α-alumina, Ir in an interstitial position, total magnetic moment 0 μB for q = +1 and 1 μB for q = 0
functional: DD-r2SCAN
remark: one charge is never the lowest (negative U); from an extrapolated curve; such barriers missed their lab check, and real ones can be far lower
electron capture barrier E_b (classical, CCD, initial charge state q = +1): 0.29 eV

m-hafnium oxide, substitutional S on the O site, on O bonded to 3 Hf at 2.08 Å on average, magnetization 0 μB per cell at charge +8 and 1 μB per cell at charge +7
functional: DFT-HSE06
remark: it has rearranged away from the named sites; the same atoms are lower as another defect; one charge is never the lowest (negative U); an unsure charge correction; the carrier changes its orbital on the way; one vibration describes it poorly; the host also self-traps holes; such barriers missed their lab check, and real ones can be far lower
classical hole trapping barrier from configuration-coordinate potential energy curves, defect charge +7 before capture: 0.41 eV
hole capture barrier from Marcus theory (initial charge state +7): 0.20 eV